With LDA (VWN), we obtain for rock salt TiN in Fm-3m a DOS within ~0.4 eV of EF of 0.425 states/eV per atom. Calculations on tetragonal NbVPt3Zn intermetallic in I4/mmm with DFT (r2SCAN) yield a DOS within ~0.4 eV of EF of 0.555 states/eV per atom, a frequency of the highest optical mode at Γ in the computed cell of 265.2 cm-1 and an enthalpy of mixing ΔH_mix from the P4/mmm end members V2Pt3Zn and Nb2Pt3Zn of 5.806 meV atom⁻¹.